Computed values

| crystal | symmetry | method | result |
|---|---|---|---|
| Rb2(OH)Br | P2_1/m, #11 | r²SCAN+rVV10 shifted to the HSE06 gap | refractive index at long wavelengths 1.58; electronic permittivity 2.50; refractive index at 589 nm 1.60; birefringence at long wavelengths 0.007; birefringence at 589 nm 0.007; Abbe number 45 |
| V12PdSi3 | Pmmm, #47 | r²SCAN | shear modulus 98.9 GPa; Young's modulus 254 GPa; Poisson ratio 0.29; density 6.40 g/cm³; hydrostatic bulk modulus 199 GPa; universal anisotropy index 0.05 |